First-principles data

r2SCAN gives S substituting for Si at the (101) twin boundary in MnP-type NiSi (substituting for Si 0.3 Å from the boundary plane, one solute atom per 1.01 nm²) (remark: not checked against measurements) a solute binding energy relative to a substitutional site in bulk NiSi, negative if bound of -0.31 eV.